First-principles data

* Mo₂Hf₂C₃ [#160], neutral Hf on the Mo site (Hf_{Mo}) (3-fold site), 28 atoms/cell: DFT-PBE density of states within about 0.4 eV of the Fermi level 0.469 states/eV per atom
* AlGaNi₄Re₂ [#12], (1 0 0) surface plane, 10.6 Å thick film: DFT-PBEsol density of states within about 0.2 eV of the Fermi level 1.197 states/eV per atom
* Nb₂Ba₄O₉ [#176], substitutional K impurity at the Ba site (K_{Ba}) (site 3 of 3), 1 out of 8: MACE-MPA-0 (machine-learned potential) substitution energy 2.61 eV
* hafnium ditelluride [#164], neutral vacancy on the Hf sublattice (V_{Hf}), 27 atoms/cell: DFT (r2SCAN) density of states within about 0.4 eV of the Fermi level 0.333 states/eV per atom
* Cd₃SeTe₂ [#119], (1 0 0) surface plane, 6.8 Å thick film: DFT-PBEsol theoretical smallest direct gap 1.337 eV
* TiNbCN [R3m]: DFT-PBEsol lattice constant a 3.060 Å, lattice constant c 15.11 Å
* galena (lead sulphide), neutral O interstitial (Oᵢ), S-rich limit, 32-atom supercell: DFT-PBEsol (remark: doubtful: it includes the strain energy of another functional's geometry) formation energy -0.64 eV
* In₃PAs₂ [#119], (1 0 0) surface plane, 8.5 Å thick film: DFT (r2SCAN) surface energy 0.61 J/m2
* zinc-blende GaBi [F-43m], (110) surface, 11.2 Å film: RPBE (remark: doubtful: the k-points may have missed a band edge, or a crossing of bands) work function 3.86 eV
* Ni₂Pd₄PtCo [#160]: DFT (LDA) (remark: doubtful: it includes the strain energy of another functional's geometry) energy of mixing from CoPd2Ni and PtPd2Ni in the R3m structure 2.214 meV/atom
* Pt₃TaSSe₇ [#156]: PBE+D3(BJ) density of states within about 0.4 eV of the Fermi level 0.328 states/eV per atom
* CaLi₂Si [#123]: SevenNet-l3i5 (machine-learned potential) shear modulus (Hill average) 10.51 GPa, Young's modulus (Hill average) 28.54 GPa, elastic constant C11 41.30 GPa, elastic constant C12 40.08 GPa, elastic constant C13 14.61 GPa, elastic constant C33 79.86 GPa